First-principles data

r²SCAN+rVV10 predicts that the reaction Ge-Se + HBr → Ge-Br + H-Se of one molecule with one Ge-Se bond in amorphous-phase GeSe₂ (at one typical 2.36 Å bond of the attacked GeSe4 unit, leaving Se shared by 2 Ge with a bond angle of 102°, transition-state values) (remark: a learned potential made the glass) has an atoms-in-molecules (AIM) charge on the Ge undergoing attack of 0.95 e, a Bader charge of the leaving selenium of -0.26 e, a net Bader charge on the reacting molecule's Br of -0.51 e and a net atomic charge of the transferred H from Bader analysis of 0.13 e.